1. Bi2IrBa5 (Pnma), 193Ir Mössbauer parameters: r²SCAN+rVV10 isomer shift against Ir metal (Ir) 2.64 mm/s
2. Zn2Ir2Ti3 (Cmmm), 193Ir Mössbauer parameters: r²SCAN isomer shift against Ir metal (Ir) 1.13 mm/s
3. LaYIrGa (Amm2), 193Ir Mössbauer spectrum: r²SCAN isomer shift against Ir metal (Ir) 1.56 mm/s
4. IrCo3Sc4 (Pmmm), 193Ir Mössbauer parameters: r²SCAN isomer shift against Ir metal (Ir) 1.72 mm/s